Calculated properties

Formula, Symmetry, Case, Theory, Remark, Result
RhPd2In4, "I4/mmm, #139", "neutral Pd-on-In antisite, calculated in a cell of 28 atoms", optB88-vdW, -, DOS within ~0.4 eV of EF 0.456 states/eV per atom
NbMo11Al4, "Amm2, #38", "Cd incorporated on the Al sublattice (next to 11 Mo and 1 Nb), site fraction 1/8", r2SCAN+rVV10, -, DOS within ~0.4 eV of EF 0.400 states/eV per atom
YNi11Si, "C2/m, #12", "neutral vacancy on the Ni sublattice (next to 8 Ni and 2 Si), calculated in a cell of 26 atoms", HSE06, -, DOS within ~0.4 eV of EF 0.307 states/eV per atom; DOS spin polarization near EF -9.85 %; total magnetization of the cell 14.44 Bohr magnetons; maximum local spin moment 1.033 Bohr magnetons
Ta3Mo3C4N2, P2, -, optB88-vdW, -, DOS within ~0.4 eV of EF 0.351 states/eV per atom
RuRh2Pt6, "C2/m, #12", "neutral vacancy on the Ru sublattice, calculated in a cell of 36 atoms", SCAN+rVV10, -, DOS within ~0.4 eV of EF 1.349 states/eV per atom
SrPtGa6, "P4/mmm, #123", -, HSE06, -, DOS within ~0.4 eV of EF 0.239 states/eV per atom
TiMo3Se8, "P-6m2, #187", "neutral interstitial Ti, calculated in a cell of 36 atoms", r2SCAN, "doubtful: the cells may differ in a second way, such as a distortion that only some of them made, so their differences needn't come from the stated change", DOS within ~0.4 eV of EF 0.362 states/eV per atom
SrLa3Rh8, "R3m, #160", -, HSE06, -, DOS within ~0.4 eV of EF 0.504 states/eV per atom
Rh2Pd13, "P-1, #2", "Au incorporated on the Rh sublattice, site fraction 1/4", PBEsol, -, DOS within ~0.4 eV of EF 1.679 states/eV per atom; DOS spin polarization near EF -1.28 %
Zr2Ni12Si7, "P-3, #147", -, PBEsol, -, DOS within ~0.4 eV of EF 0.530 states/eV per atom
ordered GaP0.25Sb0.75, "R3m, #160", -, SG4, -, DOS within ~0.4 eV of EF 0.059 states/eV per atom
Ba2CaReO6, "Fm-3m, #225", -, r2SCAN+SOC, -, DOS within ~0.4 eV of EF 0.420 states/eV per atom